Computed values

Compound	Space group	Case	Theory	Remark	Core-level Ga 2p binding-energy shift (relative to the perfect crystal) [eV]
InGaZnO4	P2/m	Ti_Ga defect, Ga and Zn ordered in rows, charge +1, atom: Ga with 4 O at 1.87 to 1.88 Å, 3.2 Å from the defect	PBEsol ΔSCF on r²SCAN geometries	such values missed their lab check, which had only other elements	0.47